First-principles data

Task: estimate the r2SCAN meta-GGA result for CsLuHf2O6 (Amm2) (at 1.5 GPa).
Answer: harmonic mean of the directional hole effective masses 1.705 m_0

Task: estimate the DFT (PBEsol) result for orthorhombic ordered Zr0.25Ti0.75O2 (C222, #21) (remark: doubtful).
Answer: harmonic mean of the directional hole effective masses 2.543 m_0

Task: estimate the r2SCAN+rVV10 result for ScGaO3 (Pnma) (remark: doubtful).
Answer: harmonic mean of the directional hole effective masses 1.420 m_0

Task: estimate the DFT (PBEsol) result for rhombohedral ordered In0.2Al0.8P (R3m, #160).
Answer: harmonic mean of the directional hole effective masses 0.362 m_0